DFT results

We ran MACE-MPA-0 (machine-learned potential) on the (110) surface plane of tetragonal LiAlO2 (I41/amd) (5.5 Å slab) and found that its surface energy is 1.67 J m⁻².
We ran PBEsol+SOC on the (100) surface plane of tetragonal YbMn2Ge2 (I4/mmm) (5.8 Å slab) (remark: 4f moments left out) and found that its N(E) within ~0.2 eV of EF is 0.603 states/eV per atom, its maximum spin magnetic moment on a single atom is 2.884 μ_B and its magnitude of the largest atomic orbital magnetic moment is 0.017 μ_B.
As measured, CdS (F-43m) has a = 5.8 Å (sphalerite) and a density of 4.82 g/cm³ (cubic). When zinc-blende CdS is calculated with GGA-PBEsol, the unit-cell edge length a is 5.833 angstrom, the theoretical density is 4.837 g cm⁻³, the mean nearest-neighbor separation is 2.526 angstrom and the average bond length from S to its 4 closest atoms is 2.526 angstrom.
We ran HISS on the (010) surface plane of orthorhombic Ba5RhAu2 (Pbam) (13.4 Å slab) and found that its N(E) within ~0.2 eV of EF is 0.711 states/eV per atom.